DFT results

| Formula | Symmetry | Case | Theory | Remark | Result |
|---|---|---|---|---|---|
| wurtzite AlN with Mg on 16.7% of the cation sites and Ti on 16.7% of the cation sites | - | (0001) film at 0% biaxial strain, one quasi-random Al32Mg8Ti8N48 cell | r2SCAN+rVV10 | - | average Born dynamical charge of Al transverse to the c axis 2.64 e; mean Born dynamical charge of Al along [0001] or [001] (c axis) 2.78 e; average Born dynamical charge of Mg transverse to the c axis 1.87 e; mean Born dynamical charge of Mg along [0001] or [001] (c axis) 2.07 e; average Born dynamical charge of Ti transverse to the c axis 3.43 e; mean Born dynamical charge of Ti along [0001] or [001] (c axis) 3.72 e |
| bare amorphous InGaZnO4 | - | O atom (bonded to Ru) of intact adsorbed RuO4, coverage 0.86 per nm² | PBEsol ΔSCF on r2SCAN+rVV10 geometries | not checked against measurements; one small patch, and a learned potential made the glass; less sure, as electrons probably drifted into a level that the hole pulls down | O 1s binding energy shift relative to O bonded to Ru in gas-phase RuO₄ -2.31 eV |
| amorphous oxide with a metal composition of In:Ga:Zn = 3:1:1 | - | Ga atom (bonded to 4 O; 3.86 Å from the defect) at an O vacancy (charge +2; the missing O was bonded to 4 In; nearest metals In at 2.4 Å, Ga at 2.4 Å, In at 2.6 Å, In at 2.7 Å and In at 2.7 Å) | HSE06 on r2SCAN geometries | such values missed their lab check; a learned potential made the glass; the structure isn't a minimum in HSE06 | ⁷¹Ga NMR quadrupolar coupling parameter C_Q 18.2 MHz |
| amorphous In-Ga-Zn oxide (In:Ga:Zn = 2:1:1) | - | Zn atom (bonded to 4 O; 3.13 Å from the defect) at an O vacancy holding two H (charge +2; as one H on metal and a hydroxyl; the missing O was bonded to 2 Ga and 1 Zn; nearest metals Ga at 1.8 Å, Ga at 1.9 Å, Zn at 2.1 Å, Ga at 2.5 Å and Ga at 3.7 Å) | LAK on r2SCAN geometries | such values missed their lab check; a learned potential made the glass | C_Q(⁶⁷Zn) -28.3 MHz |
| dissociative ionization of gas-phase SiOClBr by electron impact to give SiOCl⁺ + Br + 2e⁻ | - | - | CCSD(T)//ωB97X-D3(BJ) | not checked against measurements | reaction threshold energy from thermochemistry at 0 K 12.83 eV |
| first transition state in the aqueous cleavage of the Si-O bond of Si(CH(CH3)2)(OH)2-OSiH3 (a cluster model of a low-k film or a silane's monolayer) by water | - | 3 further explicit waters, in pure water, associative path; at this point: Si-O forms and 2 H transfers | B3LYP-D4/C-PCM | - | internuclear distance of the scissile Si–O bond to the leaving group 1.766 Å; absolute value of the imaginary frequency 738 cm^-1; d(Si–O) of the forming bond 1.850 Å; angle of the bond being formed to the leaving-group bond 171 deg |
| ruthenium adatom on the Si termination of CsCl-type RuSi(111) | - | bulk-terminated, minimum-surface-energy termination | RPBE | the same calculation in r2SCAN missed its lab check on pure metals' adatoms; this ideal face wouldn't be stable in equilibrium | migration activation energy 1.92 eV; activation energy for diffusion (formation + migration), stoichiometric crystal at 300 °C 2.94 eV |
| the gas-phase reaction SeFCl → SeCl + F | - | - | r2SCAN-D4//PBE0-D3(BJ) | - | bond-breaking enthalpy at 298 K 328.6 kJ mol⁻¹ |
| gas-phase protolysis Ru(C2H5)Cp(CO)2 + CH3CH(CH3)OH → Ru(CH3CH(CH3)O)Cp(CO)2 + C2H6 | - | - | ωB97X-D3(BJ) | - | interatomic distance R(Ru-O) of the newly created bond in the first product 2.03 Å; Mayer bond order of the new Ru-O bond in the first product 0.75; first product's Hirshfeld charge on ruthenium 0.39 e; H-C distance (new bond, second product) 1.10 Å; Mayer bond order between the newly bonded H and C atoms in the second product 0.98 |
| a free-standing (111) film of 5 cation layers cut from monoclinic (P21/c) Hf0.5Zr0.5O2 | - | Hf and Zr in alternate planes, with 6 H2O taken up on each face per 49 Å² cell | r2SCAN+rVV10 | not checked against measurements; some molecules are loosely bound and turn easily; sensitive to the arrangement of H | average cation–OH bond length for OH coordinated to 2 cations on the lower-vacuum-level face 2.13 Å; average Bader charge of OH bonded to 2 cations on the surface with the lower vacuum level -0.68 e; mean Bader charge of H2O bound to no cations (at the face with the lower vacuum level) 0.00 e; average bond length of 1-fold cation-coordinated H₂O at the termination with the lower vacuum level 2.30 Å; average H₂O Bader charge on the termination with the lower vacuum level (species bound to 1 cation) 0.00 e |
| N on O's site in amorphous In-Ga-Zn oxide (In:Ga:Zn = 4:1:1) | - | - | r2SCAN | a learned potential made the glass; not checked against measurements, and a related check on crystals missed; the sites that gave a value needn't be typical | standard deviation over sites of the reaction energy for filling the O vacancy from ½N₂ (charge +2 when empty, -1 when filled, Fermi level at the CBM) 0.62 eV |
| c-In₂O₃ | - | pair made of N incorporated on the O sublattice and interstitial H (N_O–Hᵢ), charge 0, C1 symmetry, local vibrational mode: the 2nd highest of 4, a bend or wag of H across its bond to N | RPBE at r2SCAN's lattice | - | harm. freq. 995 cm^-1 |
| gas-phase dissociation GaH2(NMe3)⁺ → GaH2 + NMe3⁺ | - | - | ωB97M-V//ωB97X-D3(BJ) | not checked against measurements | reaction energy for dissociation at 0 K 3.34 eV |
| cubic Ir | No. 225 | interstitial O (Oᵢ), p(H₂O) = p(H₂) = 1 bar, assuming no compound formation | r2SCAN | this method missed its lab check on heats of solution | log₁₀ ceq (dissolved O atoms per host atom, T = 100 °C) -63.8; log₁₀ ceq (dissolved O atoms per host atom, T = 400 °C) -36.3; log₁₀ ceq (dissolved O atoms per host atom, T = 800 °C) -23.5 |
| amorphous InZnO_x (In/Zn = 1/1) | - | Zn atom (bonded to 4 O at 1.95 to 2.01 Å), defect-free quenched configuration #4 | r2SCAN with semicore states | such values missed their lab check; a learned potential made the glass | C_Q(⁶⁷Zn) 26.3 MHz |
| bond scission of adsorbed CH₃C(N)NC(CH₂)CH₂O that gives CH₃C(N)NC(CH₂)CH₂* and O* on copper (111) | - | - | r2SCAN+rVV10//rev-vdW-DF2 | not checked against measurements | surface reaction energy ΔE, each adsorbate in its own cell 0.17 eV |